First-principles data

compound, symmetry, theory, remark, result
Na4Cu(P3O9)2·4H2O, "P-1, triclinic", r2SCAN shifted to the HSE06 gap, -, long-wavelength limit of the optical refractive index n_∞ 1.50; high-frequency dielectric constant 2.24; optical constant n at 589 nm 1.50; long-wavelength refractive-index anisotropy 0.026; optical anisotropy Δn (589 nm) 0.027; ν_d 98
YZr4O9, P1, r2SCAN shifted to the HSE06 gap, -, long-wavelength limit of the optical refractive index n_∞ 2.51; high-frequency dielectric constant 6.31; optical constant n at 589 nm 2.02; long-wavelength refractive-index anisotropy 0.551; optical anisotropy Δn (589 nm) 0.273; energy at which direct absorption first reaches 1 per micrometre 1.08 eV
Cs2Na2CeS4, "C2/m, monoclinic", r2SCAN+rVV10 shifted to the HSE06 gap, -, long-wavelength limit of the optical refractive index n_∞ 2.13; high-frequency dielectric constant 4.52; optical constant n at 589 nm 2.34; long-wavelength refractive-index anisotropy 0.135; optical anisotropy Δn (589 nm) 0.273; energy at which direct absorption first reaches 1 per micrometre 2.42 eV
K2HgAcF8, P-1, r2SCAN shifted to the HSE06 gap, -, long-wavelength limit of the optical refractive index n_∞ 1.62; high-frequency dielectric constant 2.61; optical constant n at 589 nm 1.70; long-wavelength refractive-index anisotropy 0.216; optical anisotropy Δn (589 nm) 0.300; energy at which direct absorption first reaches 1 per micrometre 2.38 eV
Ba2CaB2S6, "C2/m, monoclinic", r2SCAN shifted to the HSE06 gap, -, long-wavelength limit of the optical refractive index n_∞ 2.14; high-frequency dielectric constant 4.60; optical constant n at 589 nm 2.23; long-wavelength refractive-index anisotropy 0.268; optical anisotropy Δn (589 nm) 0.320; ν_d 18
C18H14N8, "P-1, triclinic", r2SCAN+rVV10 shifted to the HSE06 gap, -, long-wavelength limit of the optical refractive index n_∞ 1.83; high-frequency dielectric constant 3.34; optical constant n at 589 nm 1.89; long-wavelength refractive-index anisotropy 0.365; optical anisotropy Δn (589 nm) 0.434; ν_d 17
SrSnCl4, "I-4m2, tetragonal", r2SCAN+rVV10 shifted to the HSE06 gap, -, long-wavelength limit of the optical refractive index n_∞ 1.92; high-frequency dielectric constant 3.67; optical constant n at 589 nm 2.06; long-wavelength refractive-index anisotropy 0.139; optical anisotropy Δn (589 nm) 0.267; energy at which direct absorption first reaches 1 per micrometre 2.72 eV
erbium ruthenate pyrochlore, -, r2SCAN shifted to the HSE06 gap, 4f levels left out, long-wavelength limit of the optical refractive index n_∞ 2.56; high-frequency dielectric constant 6.57; optical constant n at 589 nm 2.86; energy at which direct absorption first reaches 1 per micrometre 1.86 eV; theoretical absorption onset energy minus bandgap 0.29 eV; energy at which direct absorption first reaches 10 per micrometre 2.04 eV